Calculated properties

| crystal | space group | method | intensity reflection coefficient at 450 nm [%] | intensity reflection coefficient at 550 nm [%] | intensity reflection coefficient at 633 nm [%] | intensity reflection coefficient at 650 nm [%] |
|---|---|---|---|---|---|---|
| MnRhCuSn | F$\bar{4}$3m | DFT (r2SCAN) | 45 | 43 | 47 | 46 |
| ScPtZn$_{3}$ | P2$_{1}$/m | DFT (r2SCAN) | 52 | 55 | 62 | 63 |
| Ni$_{5}$AlSb | P4/mmm | DFT (r2SCAN) | 54 | 65 | 68 | 69 |
| SrLaRh$_{2}$Ga$_{4}$ | Amm2 | DFT (r2SCAN) | 48 | 49 | 54 | 56 |
| Ba$_{2}$Pd$_{4}$BiAs$_{3}$ | P$\bar{4}$m2 | DFT (r2SCAN) | 25 | 39 | 58 | 60 |
| SrRhBi$_{2}$ | Cmcm | r2SCAN+rVV10 | 40 | 46 | 50 | 51 |
| Ti$_{2}$NiGa$_{2}$ | P4/mbm | DFT (r2SCAN) | 53 | 55 | 57 | 57 |
| Y$_{4}$CTe$_{3}$ | Cmmm | r2SCAN+rVV10 | 26 | 28 | 33 | 33 |
| Ce$_{2}$UOs$_{3}$ | R$\bar{3}$m | DFT (r2SCAN) | 59 | 57 | 55 | 55 |
| AuRhSe4 | P2/m | DFT (r2SCAN) | 48 | 49 | 49 | 50 |
| Sc$_{2}$Hf$_{2}$Zr$_{3}$ | C2/m | DFT (r2SCAN) | 54 | 54 | 55 | 55 |
| Mg$_{3}$Ag$_{2}$In$_{3}$ | R32 | DFT (r2SCAN) | 80 | 78 | 76 | 75 |
| Cu$_{4}$InGa | F$\bar{4}$3m | DFT (r2SCAN) | 67 | 66 | 72 | 74 |
| Sr$_{2}$Pd$_{2}$Al$_{3}$ | C2/m | DFT (r2SCAN) | 44 | 45 | 55 | 56 |
| Nb$_{6}$MoRh | Pm$\bar{3}$ | DFT (r2SCAN) | 64 | 67 | 68 | 68 |
| Zr4InAlN2 | P-6m2 | DFT (r2SCAN) | 56 | 54 | 50 | 50 |
| Rh$_{3}$Pd$_{2}$Ga$_{3}$ | Immm | DFT (r2SCAN) | 50 | 57 | 59 | 60 |
| La2TaIr3 | R-3m | DFT (r2SCAN) | 52 | 53 | 52 | 52 |
| Ca2Cu4InSn3 | P-4m2 | DFT (r2SCAN) | 43 | 53 | 60 | 59 |
| Er2MgGe2 | P4/mbm | DFT (r2SCAN) | 48 | 49 | 47 | 47 |
| Ag$_{2}$Ga$_{3}$ | P$\bar{3}$m1 | DFT (r2SCAN) | 76 | 78 | 76 | 76 |
| LaPtCuSn$_{2}$ | P2$_{1}$/m | DFT (r2SCAN) | 45 | 49 | 50 | 50 |
| B2 YTl | - | DFT (r2SCAN) | 60 | 64 | 62 | 61 |
| Pt3Ag7 | C2/m | DFT (r2SCAN) | 52 | 58 | 63 | 64 |